trigonal AlSiTe₃ (P3̄1m)
functional: HSE06 hybrid DFT
magnetic moment per atom: 0.00 μB/atom

monoclinic Sr₂PtAs₂ (C2/m)
functional: r2SCAN meta-GGA
magnetic moment per atom: 0.00 μB/atom

In7AlSb8 (F-43m)
functional: r²SCAN+rVV10
ΔH_f: -0.20 eV/atom

hexagonal YNi₂Ga (101̄3) (P6₃/mmc), without spin polarization
functional: r²SCAN+rVV10
specific surface energy: 1.69 J/m^2

monoclinic Pd₂GaSb (P2₁/c)
functional: r2SCAN meta-GGA
ΔH_f: -0.51 eV/atom

orthorhombic sulfur(IV) oxide (SO₂) (Aea2)
functional: r²SCAN+rVV10
ρ: 2.09 g/cc
decomposition energy ΔE_d (compound minus competing phases): -32 meV atom⁻¹
atomisation energy per atom: 3.99 eV/atom
measured: SO2 (phase not stated): density = 1.928 g/cm³ (82 K)

hexagonal Hf₃ZrN₄ (P6₃/mmc)
functional: DFT (PBEsol)
magnetic moment per atom: 0.00 μB/atom

cubic MgCd₁₅O₁₆ (Im3̄m)
functional: HSE06 hybrid DFT
magnetic moment per atom: 0.00 μB/atom